Computed values

According to HSE06 (relaxed in HSE06), F on O's site in amorphous In-Zn oxide (In:Zn = 2:1) (at an O site originally bonded to In at 2.04 Å, In at 2.05 Å, In at 2.11 Å) (remark: a learned potential made the glass; not checked against measurements; one site in one model; the ion has left its site, so it's more like an interstitial near a neutral vacancy) has a (+/−) thermodynamic transition level below the conduction band edge of -0.97 eV.

According to rev-vdW-DF2, the band of the bend of OH bonded to Ga (one mode per cell) at the reacting site after the step H2O(g) → OH* + H* (at two bonded surface atoms (bare Ga and bare N)) on clean GaN(10-10) (1.3 nm² cell) (remark: the product may have lower forms) has a harmonic frequency ω of 875 cm^-1.

According to PBEsol ΔSCF on r2SCAN+rVV10 geometries, a surface Hf atom (bonded to 6 O, and to Cl of the adsorbate; 1.4 Å below the adsorbate-free surface's top heavy atom) beside reacted HCl (split into Cl (on Hf) and H (on O)) on amorphous HfO2 with 6.7 OH groups/nm² (surface concentration Γ = 0.84 nm⁻²) (remark: its lab check passed, but had no case like this; one small patch, and a learned potential made the glass; other products may be lower; less sure for a transition metal in a compound) has a Hf 4f7/2 BE shift from the substrate signal of 0.92 eV.

At the HSE06 on r2SCAN geometries level, an O atom (bonded to 2 In and 2 Zn; 3.76 Å from the defect) at an O vacancy holding two H (charge 0; as two H on metals; the missing O was bonded to 1 In, 1 Ga and 2 Zn; nearest metals Ga at 1.8 Å, Zn at 1.8 Å, Zn at 2.5 Å, In at 2.9 Å and Zn at 3.5 Å) in amorphous mixed oxide of indium, gallium and zinc in the atomic proportions 1:3:6 (remark: such values missed their lab check; a learned potential made the glass; includes a lasting rearrangement of the glass) shows a C_Q (e²qQ/h) of ¹⁷O of 2.36 MHz.

At the PBEsol ΔSCF on HSE06 geometries level, a Si atom (bonded to 1 O at 1.67 Å, 2 Ge at 2.39 to 2.43 Å and 1 Si at 2.43 Å; 1.3 Å into the Si0.5Ge0.5 from the interface) in a stack of SiO2/Si0.5Ge0.5(001) stack (unstrained substrate) (remark: atoms' shifts narrowly missed their lab check; one small model of the interface; the alloy is an ordered stand-in; the frozen core made Si's shifts 12% too large in test molecules) shows a Si 2p binding energy shift relative to the average inside the Si0.5Ge0.5 layer of 0.78 eV, a Si 2p BE shift due to initial-state effects, relative to the average BE inside the Si0.5Ge0.5 of 0.54 eV and a final-state screening component of the Si 2p XPS shift from the mean line in the bulk-like region of the Si0.5Ge0.5 of 0.24 eV.

At the r2SCAN ΔSCF level, Vac_{O}-Vac_{Ti} in rutile TiO2 (P42/mnm, tetragonal) (charge -2, atom: Ti with 5 O at 1.79 to 2.01 Å, 2.2 Å from the defect) (remark: such values missed their lab check, which had only other elements) shows a ΔE_B(Ti 2p) relative to the perfect crystal of -0.35 eV, an initial-state Ti 2p binding-energy shift with respect to the pristine crystal of -0.47 eV and a screening contribution to the Ti 2p binding-energy shift with respect to the pristine crystal of 0.12 eV.

According to PBEsol + Boltzmann transport with a constant mean free path, CaIn (I4/mmm, tetragonal) (r2SCAN lattice parameters and atomic positions) (remark: the same calculation in r2SCAN missed its lab check; so anisotropic that a polycrystal's value can lie far from the mean) has a single-band carrier concentration at 295 K from the absolute value of the mean R_H of 2.49 ×10²² cm⁻³ and a Hall mobility per nanometre of carrier mean free path (T = 295 K) of 1.23 cm²/Vs.

At the a collision-limit estimate on ωB97M-V//PBE0-D3(BJ) level, the gas-phase reaction NBr → N + Br (remark: not checked against measurements) shows a maximum possible log10 k∞ at 200 °C, k∞ in s⁻¹ of -7.8, a maximum possible log10 k∞ at 300 °C, k∞ in s⁻¹ of -3.9 and a maximum possible log10 k∞ at 400 °C, k∞ in s⁻¹ of -1.1.